First-principles data

crystal, case, theory, minimum intra-cluster Ag-Ag bond length [angstrom], min. distance to a surface oxygen atom [angstrom], Q_Bader of the cluster [e], total Hirshfeld spin moment of the cluster [Bohr magnetons], adhesion energy relative to the free cluster frozen in its supported geometry (positive = bound) [eV]
"a 4-atom Ag cluster on hydroxylated monoclinic HfO2(-111), with 2.3 terminal OH and 2.3 bridging OH per nm²", lowest heaped or upright form, r2SCAN+rVV10, 2.60, 2.28, 0.12, 0.0, 2.63